Computed values

Q: What does r2SCAN meta-GGA give for an O atom (bonded to 1 In and 3 Zn at 1.94 to 2.12 Å) in low-density amorphous InGaZnO$_{4}$ (5.53 g/cm³) (defect-free, melt-quenched sample 7) (remark: such values missed their lab check; a learned potential made the glass)?
A: The ¹⁷O quadrupole coupling C_Q (eQV_zz/h) is 3.31 MHz and the EFG asymmetry parameter η is 0.17.